At the r²SCAN+rVV10 level, SiH3(NEt2) adsorbed on amorphous SiO2 with 4.1 OH per nm² (coverage 0.69 per nm², intact) (remark: one small patch, and a learned potential made the glass; the surface is metastable, as it has a lower form) shows a deformation energy of the substrate of 0.17 eV, an adsorbate preparation energy of 0.07 eV, an interaction energy of adsorbate and substrate frozen in their adsorbed geometries of -1.18 eV and a nonlocal vdW term of the adsorption energy of -0.37 eV.